Crystal  Symmetry  System  Functional  Remark  Mean density of states in a window of roughly ±0.4 eV centred on EF [states/eV per atom]
rock-salt AlAs  Fm-3m  Se substituting for As, 1 in 27  LAK  doubtful  0.259